formula; space group; method; ρ [g/cc]; ΔE vs. competing phases [meV/atom]; E_coh per atom [eV atom⁻¹]; experimental value
CaZn2As2; P-3m1; r²SCAN+rVV10; 5.19; -95; 3.14; density 5.06 g/cm³ (CaAl2Si2 type, X-ray density, X-ray diffraction)